Simulation summary

YZrSb (space group I4/mmm), element: F by r2SCAN+rVV10 => average F binding energy at interstitial sites 5.21 eV atom⁻¹, volumetric swelling on fluorine uptake 7.6 %, incorporated F content x (atoms/f.u.) 1, energy above competing phases after full F insertion 161 meV atom⁻¹, average binding energy E$_{b}$ of the fluorine filling the structure 5.21 eV
SrCaBi (space group I4/mmm), element: F by r2SCAN meta-GGA => average F binding energy at interstitial sites 6.28 eV atom⁻¹, volumetric swelling on fluorine uptake 2.0 %, incorporated F content x (atoms/f.u.) 1, energy above competing phases after full F insertion 68 meV atom⁻¹
Ba$_{2}$Bi (space group I4/mmm) by r2SCAN meta-GGA => average F binding energy at interstitial sites 6.21 eV atom⁻¹, volumetric swelling on fluorine uptake 8.7 %, incorporated F content x (atoms/f.u.) 1, energy above competing phases after full F insertion 6 meV atom⁻¹, average binding energy E$_{b}$ of the fluorine filling the structure 6.21 eV
SrCaSb (space group I4/mmm), element: F by r2SCAN+rVV10 => average F binding energy at interstitial sites 6.27 eV atom⁻¹, volumetric swelling on fluorine uptake 6.1 %, energy above competing phases after full F insertion -6 meV atom⁻¹, average binding energy E$_{b}$ of the fluorine filling the structure 6.27 eV, abs(ΔV) per F atom added 6.2 Å3